| Compound | Space group | Theory | Result |
|---|---|---|---|
| Rb3NaU2Te6 | C2/m | r2SCAN+rVV10 | volume magnetization μ0M 0.10 T; spin polarization P at the Fermi energy 100 % |
| C8H8Br2Pt | P2_1/c | r2SCAN+rVV10 | formation energy 0.00 eV per atom |
| VTlI3 | C2/c | r2SCAN+U+rVV10 | V–I nearest-neighbor distance 2.83 Å; Tl–I nearest-neighbor distance 3.47 Å |
| RuInI6 | C2 | r2SCAN+rVV10 | effective hole mass mh parallel to [10−1] 2.0 m_e; mh* (∥ b) 2.0 m_e; effective hole mass mh parallel to [101] 4.4 m_e |
| CrZnBiO5 | P2_1/c | r2SCAN+U | chromium 3d occupation number per atom 3.9; occupied Cr 3d band centre relative to the VBM -4.69 eV; oxygen 2p occupation number per atom 4.9; occupied O 2p band centre relative to the VBM -4.03 eV |
| CrSnF4 | C2/c | r2SCAN+U | avg. spin mag. moment per Cr (own + induced) 4 Bohr magnetons |
| Pd5Sr2Sb2 | P4/mmm | r2SCAN meta-GGA | bare Drude plasma energy 4.68 eV; lowest unscreened intraband plasma energy over electric-field directions 4.58 eV; energy of the lowest plasmon mode 11.33 eV; solar-weighted absorptance of an optically thick sample 46 %; daylight transmittance of a 10 nm film 33 %; width of the photon-energy range with hyperbolic dispersion 0.00 eV |
| PuBr2Cl2 | Cmmm | r2SCAN+rVV10 shifted to the HSE06 gap | calculated optical absorption onset relative to Eg 0.31 eV; optical absorption edge at 10 μm⁻¹ (direct transitions only) 2.54 eV; 589 nm absorption coefficient due to k-conserving transitions 0.00 per μm; ideal solar conversion efficiency of a 0.5 micron thick PV cell without phonon-assisted absorption 12.3 % |
| Al3AgLa3 | C2/m | r2SCAN meta-GGA | ρ × λ (worst axis) 32.9 ×10⁻¹⁶ Ω m² |
| Y2Ni3Ga5 | Ibam | r2SCAN meta-GGA | magnetic moment 0.00 μ_B/atom |
| Cd2PbCl6 | P-31m | r2SCAN+rVV10 | magnitude of CQ(Cl) 18.5 MHz; highest Cl NQR frequency 9.46 MHz |
| Ni4SrGeP2 | P4/mmm | r2SCAN meta-GGA | K0 105 GPa |